First-principles data

LDA gives the (0 1 0) facet of TiNiCu2 (P21/m) (7.5 Å film) a work function of 4.32 eV. PBEsol gives the (1 0 1) facet of TaNb2Mo3 (P4/mmm) (6.1 Å film) a density of states within about 0.2 eV of the Fermi level of 0.938 states/eV per atom. r2SCAN gives a sheet of OsOCl2 (Immm) (2 layers) a density of states within about 0.2 eV of the Fermi level of 0.216 states/eV per atom. HSE06 predicts that a sheet of Pd2GeO6 has a theoretical widest gap near the Fermi level of 3.370 eV and a theoretical gap between filled and empty levels of 3.370 eV. PBEsol gives Tc substituting for Re in ReAgF6 (R-3) (1 in 4) (remark: doubtful: two programs disagree under PBEsol) a density of states within about 0.4 eV of the Fermi level of 0.493 states/eV per atom, a spin polarisation near the Fermi level of 99.54 %, a net spin moment of the cell of 8 μB and a largest spin moment on one atom of 1.598 μB. r2SCAN gives Y3IrNi2Al3 (P-62m) a density of states within about 0.2 eV of the Fermi level of 0.759 states/eV per atom. SCAN predicts that La2Fe2GeSi (P4mm) has a density of states within about 0.4 eV of the Fermi level of 0.805 states/eV per atom. LDA gives the (1 0 0) facet of BaPdInSn2 (I4mm) (7.3 Å film) a work function of 3.53 eV. BLYP gives neutral V_Zr (4-fold site) in Zr3SiO8 (I-42m) (24-atom cell, from the pure elements) (remark: doubtful: it includes the strain energy of another functional's geometry) a formation energy of 15.64 eV. r2SCAN gives neutral V_Sb in Ca2Pd3Sb2 (C2/m) (28-atom cell, from the pure elements) a formation energy of 2.22 eV. HSE06 gives the (100) surface of Ta3W2Mo2 (P-1) (8.1 Å film) a density of states within about 0.2 eV of the Fermi level of 0.607 states/eV per atom. BEEF-vdW gives the (0 1 0) facet of ordered Pt3Ge1.5Si0.5 (Amm2) (5.2 Å film) a work function of 5.24 eV. LDA gives neutral V_Se (3-fold site) in Al2Se5 (C2/m) (42-atom cell, Se-rich) (remark: doubtful: it includes the strain energy of another functional's geometry) a formation energy of 3.34 eV. N12 gives the (1 1 0) facet of YRhSb (F-43m) (4.6 Å film) a density of states within about 0.2 eV of the Fermi level of 0.839 states/eV per atom. r2SCAN predicts that Sb_Bi (site 2 of 2) in CaBi2HfO6 (R3) (1 in 6) has a lattice constant a of 5.931 Å, a lattice constant c of 14.85 Å, a mean distance from the doped site to its 6 nearest neighbours of 2.406 Å and a change in volume per atom of 1.231 %. r2SCAN predicts that the (010) surface of AgMnO2 (C2/m) (8.6 Å film) (remark: not the ground state) has an ionization energy of 4.25 eV. PBEsol gives RhCo4Ga5 (P4/mmm) (remark: doubtful) a spin polarisation near the Fermi level of 16.47 %. SevenNet-l3i5 (machine-learned potential) gives neutral V_O (site 1 of 3) in Ti4CO5 (P-1) (30-atom cell, from the pure elements) a formation energy of 5.43 eV. SCAN+rVV10 gives a neutral Y interstitial in SrY2F8 (P4/mmm) (33-atom cell) a net spin moment of the cell of 1 μB and a largest spin moment on one atom of 0.270 μB. PBEsol predicts that HfCoSi2 (Cmcm) has a volume of 14.1 Å³/atom. SOGGA gives TaNb2VN4 (P3m1) a density of states within about 0.4 eV of the Fermi level of 0.169 states/eV per atom. PBEsol gives In_Cr in NbCrN (P4/nmm) (1 in 8) a density of states within about 0.4 eV of the Fermi level of 0.474 states/eV per atom. HSE06 predicts that Ag_Ir in V6IrAl (Pm-3) (1 in 4) has a substitution energy of 3.97 eV. r2SCAN gives a neutral Pd-on-Cu antisite (5-fold site) in La2PdCu3As4 (P-4m2) (30-atom cell, from the pure elements) a formation energy of -0.58 eV. PBEsol predicts that Ti substituting for Mo in CsMo3S3 (P63/m) (1 in 12) (remark: doubtful: the moment doesn't fit the electron count, so bands are partly filled on this k-mesh) has a net spin moment of the cell of 0.666 μB and a largest spin moment on one atom of 0.204 μB. AK13 gives Cu_Ti in geikielite (magnesium titanate) (R-3) (7.14% Cu) a net spin moment of the cell of 0.997 μB and a largest spin moment on one atom of 0.445 μB. PBEsol predicts that the (1 0 0) facet of Co3Ga (I4/mmm) (3.6 Å film) has a work function of 4.79 eV. LDA gives ZnN6 (C2) a theoretical widest gap near the Fermi level of 3.512 eV and a theoretical gap between filled and empty levels of 3.512 eV. LDA gives LiCu3AgZn4 (Imm2) (remark: doubtful: it includes the strain energy of another functional's geometry) a formation energy of -0.08 eV/atom. PBEsol predicts that Fe_In (6-fold site) in Pt2In3 (P-3m1) (16.7% Fe) has a density of states within about 0.4 eV of the Fermi level of 0.481 states/eV per atom, a spin polarisation near the Fermi level of -39.46 %, a net spin moment of the cell of 3.532 μB and a largest spin moment on one atom of 3.227 μB. PBEsol+D3 gives neutral N_i in In3GaAl3N7 (Cm) (42-atom cell, from the pure elements) (remark: doubtful: it includes the strain energy of another functional's geometry) a formation energy of 3.53 eV. SOGGA gives neutral N_i in Ba5TaN4F2 (Amm2) (36-atom cell) a density of states within about 0.4 eV of the Fermi level of 0.002 states/eV per atom.